Computed values

## Ru5CoMn6 (Immm)
DFT (r2SCAN) results
Co local moment: 1.46 μB